Computed values

1. monoclinic zirconium oxide, defect pair of Nb on the Zr site and La on the Zr site, charge -1, spin 1/2, about C1 symmetry, nucleus: O with 1 Nb at 2.15 Å and 3 Zr at 2.16 to 2.27 Å, 2.15 Å from the atom with the most spin: r2SCAN on HSE06 geometries (remark: in a test radical the isotropic part was over 25% off the all-electron value) Fermi contact hyperfine coupling a$_{iso}$ of ¹⁷O -1.23 MHz, anisotropic ¹⁷O hyperfine coupling constant b (A∥ = a + 2b) -2.95 MHz